compound & space group & system & functional & remark & result \\
\hline
InGa3Al4N8 & Cm, monoclinic & under uniaxial strain of +1.5% in the [001] direction, other dimensions fixed & r2SCAN meta-GGA & - & electron effective mass 0.24 m_0 \\
SnNbS2Se2 & P3m1 & - & r2SCAN+D3(BJ) & - & E_form -0.62 eV per atom \\
GeSi5N8 & Pm, monoclinic & biaxial ε∥ = -3.6%, (100) plane & DFT-LDA & - & calculated electronic band gap 3.97 eV \\
SnPBr & P3m1, trigonal & - & r2SCAN+rVV10 & without LO-TO splitting & highest phonon wavenumber at q = 0 (without LO–TO splitting) 316 cm⁻¹ \\